Calculated properties

hydroxylated wurtzite ZnO(10$\bar{1}$0) with 3.0 terminal OH, 3.0 bridging OH and 3.0 H$_2$O per nm², surface Zn atom (bonded to 3 O, and to Cl of the adsorbate; 1.6 Å below the adsorbate-free surface's top heavy atom) beside reacted MoO2Cl2 (split into ClHMoO3 (with OH from the slab, with no bond to the surface) and Cl (on Zn)), surface coverage 0.75 nm⁻²
functional: r2SCAN+rVV10
remark: other products may be lower
shortest bond length Zn-O: 1.96 Å
longest bond length Zn-O: 1.99 Å
bond length Zn-Cl (to the adsorbate): 2.25 Å